With HSE06 ΔSCF on r²SCAN+rVV10 geometries, we obtain for a surface Zr atom (bonded to 6 O, and to S of the adsorbate; 1.2 Å below the adsorbate-free surface's top heavy atom) beside reacted PhSH (split into C6H5S (on Zr) and H (on O)) on (-111)-oriented monoclinic ZrO2 after surface hydroxylation (4.5 × 10¹⁴ OH/cm² in bridging sites) (coverage 0.75 per nm²) (remark: its lab check passed, but had no case like this; other products may be lower; less sure for a transition metal in a compound) a Zr 3d5/2 chemical shift referenced to the substrate's own Zr 3d5/2 line of -0.02 eV. With HSE06 ΔSCF on r²SCAN+rVV10 geometries, we obtain for a Zr atom (bonded to 4 Cl, and to 2 O of the surface) of intact adsorbed ZrCl4 on (101) face of alpha-cristobalite SiO2 carrying 4.9 hydroxyls per square nanometre as single silanols (coverage 0.61 per nm²) (remark: not checked against measurements; less sure for a transition metal in a compound) a Zr 3d5/2 chemical shift referenced to the zirconium atom bonded to 4 Cl in the free ZrCl4 molecule of -1.17 eV.